Computed values

r2SCAN+rVV10//rev-vdW-DF2 run on the reaction CH3CH2CH* → CH3CH2C* + H* on Mo(321) (remark: the same calculation in rev-vdW-DF2 missed its lab check) finished: barrier height from the adsorbed reactant to the transition state = 0.30 eV